Calculated properties

HfTi<sub>4</sub>CN<sub>4</sub> in #44 by optB88-vdW (remark: doubtful: it includes the strain energy of another functional's geometry) → formation energy -1.80 eV/atom
wurtzite cadmium monosulfide by GW (G0W0@PBE) → calculated smallest direct gap 1.888 eV; vs measured: band gap 2.53 eV (wurtzite, 300 K)
Ca<sub>3</sub>VO<sub>4</sub> in #221 by CHGNet 0.3.0 (machine-learned potential) → shear modulus (Hill average) 64.46 GPa, Young's modulus (Hill average) 164.2 GPa, highest zone-centre vibration of the computed cell 477.5 cm⁻¹, Poisson's ratio (Hill average) 0.274, longitudinal speed of sound in a polycrystal 7.527 km/s, transverse speed of sound in a polycrystal 4.202 km/s
Ta<sub>2</sub>CN in #51 by DFT (PBE) → density of states within about 0.4 eV of the Fermi level 0.326 states/eV per atom, energy relative to the Pmmm order -12.56 meV/atom